Computed values

bilayer of GaSe-type GaInTe2 (Te-In-Ga-Te from the bottom) on GaSe-type GaInTe2 (Te-Ga-In-Te from the bottom) in AbbA CbbC stacking, registry given bottom first, anions in caps | LDA (remark: not checked against measurements) | calculated E_gap 0.9 eV
indium gallium oxide (amorphous, 3 In per 1 Ga), O atom (neighbours In at 2.05 Å (which has 4 O), In at 2.12 Å (6 O), In at 2.15 Å (6 O); 2.65 Å from the defect) at interstitial H (charge -1; as H on metal; nearest metals In at 2.0 Å, In at 2.1 Å, In at 2.1 Å, In at 2.4 Å and In at 4.0 Å) | r2SCAN ΔSCF (remark: not checked against measurements; a learned potential made the glass; usually not the lowest form at this charge; without the cell's charged background, about 0.2 eV higher per unit of positive charge) | ΔBE(O 1s) relative to the O mean in the defect-free film -0.13 eV